{"compound": "Mg₂La₅", "space_group": "C2/m", "method": "DFT (r2SCAN)", "bulk modulus B [GPa]": 28}
{"compound": "NpLi₂O₄", "space_group": "Pnma", "method": "r2SCAN+U", "max. atomic-sphere spin moment ms [Bohr magnetons]": 0.94, "min E(other magnetic orders) − min E(altermagnetic orders) [meV per magnetic atom]": -0.4}
{"compound": "La2Ni5Zn5", "space_group": "Pmmm", "method": "DFT (r2SCAN)", "plasma energy [eV]": 3.89, "vF,rms [×10⁵ m/s]": 3.88, "electrical resistivity times electron MFP [×10⁻¹⁶ Ω m²]": 13.9, "lowest plasma frequency ωp [eV]": 3.25, "max. plasma freq. [eV]": 4.72, "ρλ product along the best axis [×10⁻¹⁶ Ω m²]": 9.86}
{"compound": "NaOsBr6", "space_group": "C2/c", "method": "r2SCAN+rVV10", "me*[001] [mₑ]": 1.4, "me* along b [mₑ]": 2.8}
{"compound": "Mg₉CaBa₂", "space_group": "R3̄m", "method": "DFT (r2SCAN)", "DOS at EF [per eV per atom]": 0.73}
{"compound": "SnYCa₂O", "space_group": "P4/mmm", "method": "DFT (r2SCAN)", "imaginary part of the dielectric constant due to interband transitions at 3 eV": 12, "imaginary part of the dielectric constant due to interband transitions at 5 eV": 6.5}
{"compound": "Ba3Au2Zn2Sb4", "space_group": "P-3m1", "method": "r2SCAN+rVV10", "zz component of the Zn electric-field-gradient tensor in its principal axis system [×10²¹ V/m²]": -0.60, "Zn quadrupolar asymmetry parameter ηQ": 0.00, "unsigned quadrupole coupling constant (QCC) of Zn [MHz]": 1.77, "Zn NQR frequency ν_NQR (highest line) [MHz]": 0.531}
{"compound": "AuHf₂B₂", "space_group": "Cmmm", "method": "DFT (r2SCAN)", "average interband ε₂ between 800 and 2500 nm": 19}